Calculated properties

| Formula | Symmetry | System | Method | Remark | Result |
|---|---|---|---|---|---|
| ScTi5N6 | C2/m | neutral N monovacancy (site 2 of 2), 36-atom supercell | DFT-LDA | - | electronic DOS in a window of about ±0.4 eV centered on the Fermi energy 0.389 states/eV per atom |
| Mg2MoPd9 | P4/mmm | neutral Pd-on-Mo antisite defect, 48-atom supercell | HSE06 hybrid DFT | - | electronic DOS in a window of about ±0.4 eV centered on the Fermi energy 0.579 states/eV per atom |
| Mg4PdZn2 | R-3m | - | DFT-LDA | - | electronic DOS in a window of about ±0.4 eV centered on the Fermi energy 0.333 states/eV per atom |
| TiAgAl5 | Cm | - | DFT-LDA | - | electronic DOS in a window of about ±0.4 eV centered on the Fermi energy 0.492 states/eV per atom |
| Sc6BiO12 | R-3 | neutral interstitial Ar, 38-atom supercell | DFT (PBEsol) | doubtful: a reported test of magnetic order or of stability may not show what is said of it | electronic DOS in a window of about ±0.4 eV centered on the Fermi energy 0.002 states/eV per atom |
| LiCaSi2 | Pnma | Mg substituting for Li, 12.5% Mg | SG4 | - | electronic DOS in a window of about ±0.4 eV centered on the Fermi energy 0.272 states/eV per atom |
| W3Mo5 | Pmm2 | Cr on the Mo site (site 4 of 5), doped with 10% chromium | DFT (PBEsol) | - | electronic DOS in a window of about ±0.4 eV centered on the Fermi energy 0.576 states/eV per atom |
| Ru6Al5P | Immm | - | HSE06 hybrid DFT | - | electronic DOS in a window of about ±0.4 eV centered on the Fermi energy 0.414 states/eV per atom |
| AgInSe2 | R-3m | Cu on the Ag site, sublattice concentration 1/7 | DFT (PBEsol) | - | electronic DOS in a window of about ±0.4 eV centered on the Fermi energy 0.383 states/eV per atom |
| SrRu2Ge2 | I4/mmm | - | HSE06 hybrid DFT | - | electronic DOS in a window of about ±0.4 eV centered on the Fermi energy 0.286 states/eV per atom |
| Si2Te3 | - | sheet | HISS | - | electronic DOS in a window of about ±0.4 eV centered on the Fermi energy 0.303 states/eV per atom |
| SrIr2Zn | R-3m | Pt substituting for Ir, 1 in 16 | DFT (PBEsol) | - | electronic DOS in a window of about ±0.4 eV centered on the Fermi energy 0.651 states/eV per atom |
| VCoAs | Pnma | Hf on the vanadium site, sublattice concentration 1/8 | r2SCAN meta-GGA | doubtful | electronic DOS in a window of about ±0.4 eV centered on the Fermi energy 0.532 states/eV per atom; spin polarization ratio near the Fermi energy 33.39 %; total spin magnetic moment of the cell 6.93 μ_B; largest local spin magnetic moment μ_spin 1.674 μ_B |
| WV3Se8 | - | neutral Se vacancy (site 3 of 4) in a sheet, 36-atom cell | HSE06 hybrid DFT | - | electronic DOS in a window of about ±0.4 eV centered on the Fermi energy 0.064 states/eV per atom; spin polarization ratio near the Fermi energy -61.85 %; total spin magnetic moment of the cell 9 μ_B; largest local spin magnetic moment μ_spin 1.279 μ_B |
| Ta2Mo3CrN6 | C2/m | - | rSCAN | - | electronic DOS in a window of about ±0.4 eV centered on the Fermi energy 0.398 states/eV per atom |
| Zr3Sb4 | I4/mmm | Si on the Sb site (next to 4 Sb and 6 Zr), doped with 5% silicon | r2SCAN meta-GGA | - | electronic DOS in a window of about ±0.4 eV centered on the Fermi energy 0.474 states/eV per atom |